transition-state theory on r²SCAN+rVV10 predicts that the reaction Si-O + HCl → Si-Cl + H-O of one molecule with one Si-O bond in SiO2 glass of ordinary density modelled by the bond-switching method (one scissile bond of 1.62 Å selected for a low-lying transition state, with 4 O around the target Si and 2 Si around the leaving O, whose other bond is at 122° to it) (remark: not checked against measurements; the glass is a bond-switching model; may be several orders of magnitude too high; the attacked bond doesn't fully break; no tunnelling or back reaction) has a log10 of the first-order rate constant in s⁻¹ at 25 °C for a molecule adjacent to the bond of 3.1 and a log10 of the reaction rate per bond in s⁻¹ at 25 °C, in equilibrium with the gas at 1 bar of -2.7.

rev-vdW-DF2 predicts that the reaction Ir(MeCp)(chd)* → Ir(chd)* + (MeCp)* on Ir(211) precovered with 5.5 H per nm² (1.82 nm² cell, chd: 1,3-cyclohexadiene) (remark: this method missed its lab check on clean surfaces' barriers) has an ETS relative to the gas-phase reactant of -3.38 eV.

HSE06 on r²SCAN geometries predicts that an O atom (bonded to 3 In; 3.75 Å from the defect) at an O vacancy (charge +2; the missing O was bonded to 3 In and 1 Ga; nearest metals Ga at 2.0 Å, In at 2.3 Å, In at 2.7 Å, In at 2.8 Å and In at 3.1 Å) in amorphous In-Ga mixed oxide with a molar In-to-Ga ratio of 3:1 (remark: such values missed their lab check; a learned potential made the glass) has a C_Q(¹⁷O) of 4.53 MHz.

r²SCAN on HSE06 geometries predicts that an Y–H defect pair (Y_{Hf}–H_{i}) in o-hafnium(IV) oxide [Pca2_1] (charge +1, spin 1/2, about C1 symmetry, nucleus: Hf with 7 O at 2.03 to 2.31 Å, 4.53 Å from the atom with the most spin) (remark: the electron may be partly the host's own) has a Voronoi atomic spin population ρ of 0.001 electrons.

r²SCAN molecular dynamics gives the recoil ejection of Br from the surface of initially clean Mo(110) with 10.7 Br atoms added per nm² (primary knock-on atom Br in the topmost position, 1 Br–Mo bond to the slab, directed along the normal toward vacuum, 0.84 nm² cell, 0 K) (remark: this method missed its lab check on differences between elements' cohesive energies; the fragment may still share charge with the slab where its flight was stopped; from the kinematics of one elastic head-on hit from behind, so not a sputtering threshold) a He ion energy at which the maximum energy transfer equals the threshold recoil energy of 13.2 eV, a Ne ion energy at which the maximum energy transfer equals the threshold recoil energy of 3.73 eV, an Ar ion energy at which the maximum energy transfer equals the threshold recoil energy of 2.70 eV, a Kr ion energy at which the maximum energy transfer equals the threshold recoil energy of 2.40 eV, a Xe ion energy at which the maximum energy transfer equals the threshold recoil energy of 2.55 eV and a threshold incident electron energy Eth for knock-on ejection of 81.1 keV.

r²SCAN predicts that an additional Cl atom in a-Ta75Si25 (for 50% equilibrium filling of the most stable site under ideal Cl2 gas, averaged over the simulated samples) (remark: not checked against measurements; a most stable site has a host atom moved to another place, and a lower one may have been missed; the glass itself settled at a site, which makes this unsure; a learned potential made the glass) has a decadic logarithm of the 25 °C gas pressure in bars of 33.9, a decadic logarithm of the 100 °C gas pressure in bars of 29.1 and a decadic logarithm of the 400 °C gas pressure in bars of 20.3.

TASK on r²SCAN geometries gives the P-4m2 phase of Si3Ge with thallium substituted for 2.08% of its silicon atoms (7.5×10²⁰ dopants per cm³) (ordered alloy host, neutral dopants in a periodic supercell, site with 2 Si and 2 Ge neighbors, lattice fixed at undoped r2SCAN values, C2v site, without spin-orbit coupling) (remark: the same calculation in HSE06 missed its lab check; another form is close in energy, and other methods may prefer it) a calculated change in Eg on adding as many holes to the undoped host in jellium of 0.017 eV, a hole optical effective mass (undoped host, same hole concentration, jellium background) of 0.316 m_e and an unscreened plasma frequency ħω_p (undoped host, same hole density, compensating jellium) of 1.81 eV.

r²SCAN+rVV10 gives a bilayer of SnSSe (Se-Sn-S from the bottom) on ZrSe2 sliding from AbC AcB to AbC BaC stacking (sites lettered from the bottom, anions in capitals, strained to a common lattice) (remark: not checked against measurements) a lattice constant a of 3.763 Å, a biaxial lattice strain on ZrSe2 of -0.76 %, a biaxial mismatch strain in the SnSSe (Se-Sn-S from the bottom) layer of 0.70 %, a magnitude of ΔV across a lone SnSSe layer on this lattice of 0.301 V, a Δ(V_vac,top − V_vac,bottom) of -106.0 mV and a switchable vertical polarization in 2D (half the absolute difference in areal dipole density between the two states) of 0.469 pC/m.

LDA on r²SCAN+rVV10 geometries predicts that a shorted capacitor of polar (Pca21) Hf0.5Zr0.5O2 (111) between Ru(0001) electrodes (6 cation planes thick, ordered alloy, hcp Ru strained to fit the film, abrupt single-domain model, polarization counted from cubic fluorite, with Sr in place of all the outermost cations and 1 O removed for each outermost cation at its top interface, polarized toward the top interface) (remark: not checked against measurements; rough, as the potential in the film isn't linear) has a change in electron barrier height at the top interface relative to the stoichiometric interface of 0.63 eV.

r²SCAN with HSE06 band edges predicts that interstitial Pd (Pd_{i}) in trigonal yttrium oxide fluoride (remark: a lower state may be missing; less sure for a partly filled d or f shell; an unsure finite-size correction; the carriers may be the host's own; a charge may not be stable; the host's gap may be too narrow) has a trap level Et − Ev (4+/3+) of 1.01 eV and a trap depth Ec − Et (4+/3+) of 5.62 eV.

ωB97M-V//ωB97X-D3(BJ) predicts that the gas-phase dissociative electron attachment e⁻ + LaH(OiPr)2 → La(OiPr)2⁻ + H (remark: not checked against measurements) has a thermodynamic threshold energy at 0 K of 2.21 eV.

r²SCAN gives Nb at the coincidence interface of Rh(111) with Al-terminated α-Al2O3(0001) (one solute atom per 0.75 nm², matched at 3:1 surface cells, rotated by 30°, Al2O3 strained by -2.2% and -2.2%) (remark: not checked against measurements; an idealized interface, with no sites tried inside the Al2O3; the cell's two interfaces act on each other across the thin layer; a lower structure may exist; the host has moments that may be an artifact) a solute segregation energy to the free Rh fracture surface relative to a substitutional site in bulk Rh (negative if bound) of -0.43 eV.

G0W0@ωB97X-D3(BJ)//ωB97X-D3(BJ) predicts that gaseous PtCl4 (name: platinum tetrachloride) (remark: not checked against measurements) has an ionization energy of occupied level 7, counted from the highest, degenerate levels grouped of 12.2 eV, an ionization energy of occupied level 8, counted from the highest, degenerate levels grouped of 12.4 eV, an ionization energy of occupied level 9, counted from the highest, degenerate levels grouped of 12.7 eV, an ionization energy of occupied level 10, counted from the highest, degenerate levels grouped of 13.2 eV, an ionization energy of occupied level 11, counted from the highest, degenerate levels grouped of 13.4 eV and an ionization energy of occupied level 12, counted from the highest, degenerate levels grouped of 13.4 eV.

HSE gives interstitial O near the interface of SiO2 on the polar faces of 4H-SiC (0.6 Å into the amorphous SiO2 from interface 2, the C face, (000-1), of 4H-SiC against SiO2, bonded to 2 Si at charge 0, bonded to 2 Si at charge -2) (remark: one site in one model; includes a wider rearrangement of the stack; its rebonding leaves an atom further out short of a bond; the defect moves or rebonds away from this site; not converged with the cell's size; this method missed its lab check) an effective correlation energy U for defect charge q = -1 of -0.54 eV.

DD-r²SCAN predicts that a Sn–Zn defect pair (Sn_{Ga}–Zn_{Ga}) in indium gallium zinc oxide (InGaZnO4) [P2/m] (cation-ordered structure, total magnetic moment 1 μB for q = +1 and 0 μB for q = 0) (remark: such barriers missed their lab check, and real ones can be far lower) has a classical thermal barrier for electron capture from the 1D configuration-coordinate model, starting charge state +1 of 0.73 eV.

r²SCAN on HSE06 geometries gives a Li–Si defect pair (Li_{Ga}–Si_{Ga}) in monoclinic gallium sesquioxide (charge 0, spin 1/2, on the Ga site with 4 O at a mean 1.84 Å and the Ga site with 4 O at a mean 1.84 Å, about C1 symmetry, nucleus: Si with 4 O at 1.60 to 1.67 Å, part of the defect, 4.64 Å from the atom with the most spin) (remark: the isotropic part lacks core polarization) an isotropic HFCC of ²⁹Si of 0.12 MHz and a ²⁹Si dipolar hyperfine coupling T (A∥ = a_iso + 2T) of -0.12 MHz.

r²SCAN molecular dynamics gives one impact of a neutral 25 eV Ar atom on β-Si3N4(0001) with Si–H and NH densities of 6.0 and 6.0 nm⁻² (incident along the surface normal, aim point 0.1 Å from the topmost Si, trajectory 0.90 Å from H (1.0 Å above the top) and 0.10 Å from Si (0.1 Å below the top), T = 0 K) (remark: one trajectory, not a mean) an E_kin of the remaining atoms at the final time step (215 fs) of 4.20 eV, a potential energy change at the end of the simulation (215 fs) of 5.01 eV and a total energy absorbed by the damping that represents the bulk at the final time of 215 fs of 13.21 eV.

r²SCAN on HSE06 geometries predicts that a C–Mg defect pair (C_{Si}–Mg_{Si}) in 4H-carborundum [P6_3mc] (4H polytype, charge +1, spin 3/2, on the hexagonal site of Si and the quasi-cubic site of Si, about Cs symmetry, nucleus: C with 3 Si at 1.85 to 1.87 Å, with the most spin) (remark: in a test radical the isotropic part was over 25% off the all-electron value) has an isotropic ¹³C hyperfine coupling constant of 54.1 MHz and an axial component b of the carbon-13 hyperfine tensor (A∥ = a + 2b) of 20.2 MHz.

HSE06 on r²SCAN geometries gives an H on metal at an O vacancy holding two H (charge 0) in amorphous Ga-Zn mixed oxide with a molar Ga-to-Zn ratio of 1:1 (remark: such values missed their lab check, which had only other elements; a learned potential made the glass; some sites include a lasting rearrangement of the glass) a ²H C_Q magnitude (mean of 16 sites) of 0.073 MHz, a minimum magnitude of the ²H quadrupolar coupling constant C_Q over 16 sites of 0.038 MHz, an upper end of the range of ²H C_Q magnitudes at 16 sites of 0.103 MHz and a SD (1σ) of abs(C_Q) for ²H over 16 sites of 0.019 MHz.

HSE06 ΔSCF on r²SCAN+rVV10 geometries predicts that a C atom (bonded to H and 2 C; one of 5 alike) of intact adsorbed aniline on hydroxylated anatase TiO2(001) surface (4.7 terminal OH/nm²) (adsorbed at an areal density of 0.78/nm²) (remark: the real surface's full reconstruction is left out) has a C 1s binding energy (referenced to the vacuum level of the adsorbate-free surface, calibrated to one measured line) of 290.00 eV.

DFT-LDA predicts that Be-substituted Pbca ZrO2 (antipolar orthorhombic), Be/(all cations) = 3.12%, compensating O vacancy site fraction = 1.56% (coherent with the (111) plane of the polar phase at 0% biaxial strain, in its own most stable orientation, one SQS supercell (Zr31BeO63)) (remark: not checked against measurements) has a shortest pseudocubic lattice parameter of 5.001 Å, a pseudocubic lattice parameter bpc, with apc ≤ bpc ≤ cpc of 5.041 Å and a longest pseudocubic lattice constant of 5.217 Å.

r²SCAN predicts that a Si vacancy decorated with 3 H atoms near the interface of Si4O5N2 on Si(001) (3.4 Å from interface 1 on the Si side) (remark: one site in one model; a nearby site is lower; a lower state of another sort isn't counted; not checked against measurements) has an energy released on binding 3 free H atoms at constant charge +1 of 9.58 eV, an energy released on binding 3 free H atoms at constant charge -1 of 9.39 eV and a binding energy relative to 3 atomic H (positive if bound), EF = E_VBM + Eg of Si of 9.39 eV.

r²SCAN predicts that S at the Σ3 (111) symmetric tilt boundary about [1-10] in bcc W (interstitial, 1.44 solute atoms/nm²) has a shortest S-W contact of 2.25 Å, a Bader partial charge on the S solute of -1.25 e and a GB expansion along the plane normal, referenced to the clean GB of 0.12 Å.

r²SCAN predicts that a H–H defect pair (H_{i}–H_{i}) in cubic scandium sesquioxide [Ia-3] (charge 0, C1 symmetry, atom: one of the defect's two H, with 1 H and 3 Sc as neighbours) (remark: the structure may be metastable in r2SCAN) has a maximum eigenvalue of the atom's 3×3 on-site Hessian block (all other atoms frozen) of 36.8 eV/Å², a second-largest eigenvalue of the single-atom Hessian (all other atoms frozen) of 1.49 eV/Å², an on-site force constant along the softest direction (all other atoms fixed) of 1.27 eV/Å² and a ΔZPE (H − D, harmonic approximation) of 66 meV.